DFT results

## LaCrO3 [Pnma], spins alternating (010) planes
HSE06 results
calculated band gap: 3.78 eV
expt.: LaCrO3 (orthorhombic, Pnma): optical gap = 3.4 eV (optical measurement)

## C₃Si [P4̄m2, No. 115]
PET-OMAD-S (machine-learned potential) results
bulk modulus: 271 GPa

## SnTi₂O₆ [C222, No. 21]
r2SCAN results
remark: doubtful
hole mass (harmonic mean over directions): 2.801 m_e

## 3R-MoS2 [R3m], +0.5% biaxial strain in the (0001) plane
PBE+D3(BJ) results
strain normal to the (0001) plane: -0.267 %

## PbPS₃, two-dimensional (2D) nanosheet, +4% biaxial strain in its plane
PBEsol results
calculated band gap: 1.36 eV

## LiCo6Ge3Si3 [P-6m2], at 3 GPa
RPBE results
remark: doubtful: the average over energy may be far from the value at the Fermi level itself, and can even change the other way
density of states within about 0.4 eV of the Fermi level: 0.576 states/eV per atom

## Si₃As₄ [P6₃/m, No. 176]
PBE results
energy of formation: 0.20 eV per atom

## InBaH3 [Pm-3m]
SevenNet-0 (machine-learned potential) results
remark: without LO-TO splitting
top optical phonon: 390 cm⁻¹

## Ca₁₀As₅ClBr₄ [R3̄m, No. 166]
PBEsol results
volume: 27.1 Å³ per atom

## Ti₂CO [R3̄m, No. 166], -2% biaxial strain in the (11-20) plane
MACE-MPA-0 (machine-learned potential) results
energy relative to the unstrained cell: 11.51 meV/atom
mean in-plane stress, positive in tension: -9.451 GPa

## Mo₂N [P3̄m1, No. 164]
r2SCAN+rVV10 results
density of states within about 0.2 eV of the Fermi level: 0.714 states/eV per atom
mean Fermi velocity: 4.593 10⁵ m/s

## CdCuO₂ [R3m, No. 160], -0.5% uniaxial strain along [0001]
WC results
remark: doubtful
energy relative to the unstrained cell: 0.153 meV/atom
uniaxial stress, positive in tension: -0.488 GPa

## Ga₃AlP₃As [Cm, No. 8]
PBEsol results
hole mass (harmonic mean over directions): 0.199 m_e

## RbAlF₄ [Pmmn, No. 59]
HSE06@PBE results
calculated band gap: 9.56 eV

## CaMg₂Sb₂ [P3̄m1, No. 164], on the lattice of CaMg2Bi2
GLLB-SC results
calculated smallest direct gap: 2.521 eV

## Cd₂ZnTe₃ [Imm2, No. 44]
PW91 results
mean electron mass: 0.07 electron masses

## LiInS₂ [P3m1, No. 156]
PET-MAD-S 1.6 (machine-learned potential) results
elastic constant C44: 11.42 GPa

## Sc₂YN₃ [I4/mmm, No. 139], on the lattice of Sc2InN3
SevenNet-l3i5 (machine-learned potential) results
shear modulus (Hill average): 140.7 GPa
Young's modulus (Hill average): 348.7 GPa
elastic constant C11: 408.1 GPa
elastic constant C12: 153.3 GPa
elastic constant C13: 112.6 GPa
elastic constant C33: 434.9 GPa

## CuAl [Pm3̄m, No. 221], on the lattice of NiAl
PBE results
remark: doubtful
elastic constant C11: 176.3 GPa

## 8H-ZnS, started as P63mc (form 1)
HSE06 results
calculated smallest direct gap: 3.486 eV
expt.: band gap = 3.83 eV (8H)

## tetragonal zircon BiVO4 [I41/amd], +1.2% uniaxial strain along [110]
LDA results
hole mass (harmonic mean over directions): 0.748 m_e
energy relative to the unstrained cell: 0.168 meV/atom
uniaxial stress, positive in tension: 0.326 GPa

## R-Nb₂O₅ [C2/m, No. 12], +1% biaxial strain in the (001) plane
LDA results
energy relative to the unstrained cell: 3.765 meV/atom
mean in-plane stress, positive in tension: 4.447 GPa

## Ba₂VNbO₆ [P4/mmm, No. 123]
MS2 results
density of states within about 0.2 eV of the Fermi level: 0.232 states/eV per atom
spin polarisation near the Fermi level: 83.22 %

## CoCl₂, two-dimensional (2D) nanosheet
r2SCAN results
lattice constant a: 3.537 Å
mean distance to the nearest neighbour: 2.434 Å
height between the outermost atoms: 2.649 Å